Computed values

* gaseous CrO2(OEt)2, name: diethoxodioxochromium: binary-encounter-Bethe (BEB) theory on G0W0 levels//ωB97X-D3(BJ) (remark: not checked against measurements) Maxwellian EII rate coefficient at kT_e = 2 eV 2.6e-16 m³/s, Maxwellian EII rate coefficient at kT_e = 3 eV 2.7e-15 m³/s, Maxwellian EII rate coefficient at kT_e = 5 eV 2.1e-14 m³/s, Maxwellian EII rate coefficient at kT_e = 10 eV 1.2e-13 m³/s
* oxygen vacancy near the interface of (0001)-oriented GaN with Al$_{2}$SiO$_{5}$, 2.4 Å into the amorphous Al2SiO5 from interface 1, the Ga face, (0001), of GaN against Al2SiO5, total charge 0, reaction: Si-Si + H2 → Si-H + H-Si: RPBE (remark: one path at one site in one model; the reactants have a lower arrangement; not checked against measurements) activation barrier in the forward direction 0.55 eV, reaction energy -1.59 eV
* non-crystalline In–Ga–Zn oxide with [In]:[Ga]:[Zn] = 5:1:6, O atom (bonded to 3 In and 1 Zn; 2.59 Å from the defect) at interstitial H (charge +1; as a hydroxyl; nearest metals Zn at 2.4 Å, Zn at 2.4 Å, In at 2.6 Å, Ga at 2.7 Å and In at 2.9 Å): DFT (r2SCAN) (remark: such values missed their lab check; a learned potential made the glass) ¹⁷O quadrupolar coupling constant C_Q 2.09 MHz, asymmetry parameter of the nuclear quadrupole interaction 0.28
* bare GaAs(110), O atom (bonded to O, and to 2 Ga of the surface) of intact adsorbed O3, coverage 0.74 per nm²: r2SCAN+rVV10 (remark: at best metastable, as a reacted form is lower; a bond of the surface opens) interatomic distance between bonded O atoms 1.50 Å, minimum O–Ga bond distance to the substrate 1.93 Å, longest O–Ga bond length to the surface 2.08 Å, height along the surface normal, measured from the adsorbate-free slab's topmost heavy atom -1.0 Å
* zinc-blende ZnS [F-43m], interstitial Ti: DD-RSH-CAM (remark: a lower state may be missing; this method missed its lab check on levels) emission linewidth at 300 K for hole capture by the +1 charge state 0.33 eV
* (110) face of bare tantalum, ordered monolayer of the phosphonic acid C11H23O3P (R-PO(OH)2 → RPO3H* + ½ H2, R = undec-10-enyl), 3.72 molecules per square nanometre, with 2 in the computational cell: optB88-vdW on rev-vdW-DF2 geometries (remark: not checked against measurements; noisy by about 0.05 eV) work function of the unfunctionalized surface 4.98 eV
* fluorinated (-111) facet of m-HfO$_{2}$ (θ_F = 18.3 nm⁻²), surface Hf atom (bonded to 4 F and 4 O; 2.2 Å below the adsorbate-free surface's top heavy atom; one of 2 alike) beside intact adsorbed acetone, at a coverage of 0.76/nm²: r2SCAN on r2SCAN+rVV10 geometries (remark: the surface is metastable, as it has a lower form; a bond of the surface opens) initial-state Bader charge of Hf (no core hole) 2.73 e, Bader charge of Hf with the core hole (hole charge included) 2.92 e, difference between the highest and lowest initial-state Hf 4f7/2 shifts of like atoms 0.07 eV
* Zn(C$_{2}$H$_{5}$)$_{2}$Cl(a) → Zn(C$_{2}$H$_{5}$)Cl(a) + C$_{2}$H$_{5}$(a) on the tungsten (110) surface: rev-vdW-DF2 (remark: this method missed its lab check; a bond is so stretched that an adsorbate may be little more than its pieces; the path may not begin at the reactant's pose; a reactant or product has no intact minimum; further bonds break past the saddle) energy barrier for the surface reaction from the adsorbed initial state 0.01 eV
* the gas-phase insertion WCl5 + SiHCl → W(SiHCl2)Cl4: ωB97X-D3(BJ) (remark: the bond is only partly broken in the product) net atomic charge of W in the product from Hirshfeld population analysis 0.36 e, net atomic charge of Si in the product from Hirshfeld population analysis 0.24 e
* vacuum-separated HfO$_{2}$ (101) slab containing 6 cation planes and constructed from the tetragonal structure (space group P42/nmc), indexed on a 3.6 × 3.6 × 5.2 Å cell, clean surfaces, 1 Zr substituting for Hf per 45 Å² cell, dopants in the subsurface cation layer: r2SCAN+rVV10 (remark: not checked against measurements; the doped film is only metastable) mean change on doping in the bond vectors of cation layer 1, counted from the face near the dopants 0.01 Å, mean change on doping in the bond vectors of cation layer 2, counted from the face near the dopants 0.01 Å, mean change on doping in the bond vectors of cation layer 3, counted from the face near the dopants 0.01 Å, mean change on doping in the bond vectors of cation layer 4, counted from the face near the dopants 0.01 Å, mean change on doping in the bond vectors of cation layer 5, counted from the face near the dopants 0.01 Å, mean change on doping in the bond vectors of cation layer 6, counted from the face near the dopants 0.01 Å
* Hf$_{0.5}$Zr$_{0.5}$O$_{2}$/SiO$_{2}$/(001) Si heterostructure, interstitial H (charge +1; 7.8 Å into the Si from the Si/SiO2 interface at the channel's lower face; nearest its centre are H at 0.0 Å, Si at 1.6 Å and Si at 1.6 Å) in a stack: PBEsol on HSE06 geometries (remark: atoms' shifts narrowly missed their lab check; one small model of the interface) initial-state shift in the 2p binding energy of one silicon atom caused by the defect centered 4.1 Å away 0.26 eV
* vacant oxygen site near the boundary between amorphous SiO$_{2}$ and the (-201) face of β-phase Ga$_{2}$O$_{3}$, 0.4 Å into the amorphous SiO2 from interface 1, total charge 0, reaction: the O vacancy + H2 → 2 H on its cations: r2SCAN+rVV10 + transition-state theory with a kT/h prefactor (remark: one path at one site in one model; not checked against measurements) base-10 logarithm of the zero-point-corrected forward rate in s⁻¹ at 125 °C 6.9, base-10 logarithm of the zero-point-corrected forward rate in s⁻¹ at 400 °C 9.6, zero-point-corrected log10 of the reverse reaction rate in s⁻¹ at 125 °C -23.7, zero-point-corrected log10 of the reverse reaction rate in s⁻¹ at 400 °C -8.5